Computed values

Calculations on IrSnSe4 [P2/m] with HSE06+D3(BJ) yield a computed electronic band gap of 0.0 eV. With r2SCAN+D3(BJ), we obtain for TaMo2Se6 [#8] (-2.4% (001) biaxial strain) a cell volume per atom of 20 Å³ per atom. Calculations on BaPdF5 [#71] with WC yield a computed electronic band gap of 0.0 eV. With DFT-LDA, we obtain for BaCu4Se3 [#63] (+1.5% (100) biaxial strain) a computed electronic band gap of 0.0 eV. Calculations on FePt2Zn [#123] (+2.4% (001) biaxial strain) with DFT (PBEsol) yield an avg. in-plane stress (+ = tension) of 5.569 GPa. Calculations on Bi4As2S3 [#164] with HSE06+D3 yield a computed direct gap E_g,dir of 1.201 eV. With r2SCAN+rVV10, we obtain for C4H8N10O8 [#2] (+0.8% (010) biaxial strain) (remark: doubtful) a reciprocal of the direction-averaged inverse hole effective mass of 6.696 m₀. With r2SCAN meta-GGA, we obtain for AuCu3Sn4 [#164] a formation energy per atom of 0.0 eV/atom. With r2SCAN+D3(BJ), we obtain for GaAl2As3 [#156] (+3.6% (0001) biaxial strain) an electron effective mass m* of 0.12 m₀. Calculations on CuCPS [#160] with DFT (PBEsol) (remark: without LO-TO splitting) yield a highest-frequency Γ mode without LO–TO splitting of 1462 cm⁻¹. With HSE06 hybrid DFT, we obtain for PbCr2O5 [P21/m] (remark: not the ground state; doubtful) an electron effective mass m* of 4.82 m₀. Calculations on BN [F-43m] (+1.2% shear strain between [110] and [001]) with GFN1-xTB (tight binding) yield a strain-induced change in total energy of 1.142 meV per atom and a shear stress of 5.201 GPa. With SCAN, we obtain for CaN6 [#70] (-3.6% (100) biaxial strain) an electron effective mass m* of 0.82 m₀. Calculations on MnFe5Ni2 [#131] with DFT (PBEsol) yield a density of states within about 0.4 eV of the Fermi energy of 1.358 states/eV per atom, a spin polarization near E_F of -23.57 %, a largest on-site spin moment of 2.395 Bohr magnetons and an energy per atom referenced to the I4/mmm atomic arrangement of -8.394 meV per atom. Calculations on NaCoRhF6 [#149] (at the lattice parameters of AgCoRhF6) with HSE06 hybrid DFT yield a largest on-site spin moment of 2.647 Bohr magnetons and a median energy of optical transitions of 11.32 eV. Calculations on BaGeAs2O8 [#12] (+1.6% biaxial (001) strain at constant perpendicular cell length) with r2SCAN meta-GGA yield a median energy of optical transitions of 10.58 eV, a strain-induced change in total energy of 4.196 meV per atom and an avg. in-plane stress (+ = tension) of 3.357 GPa.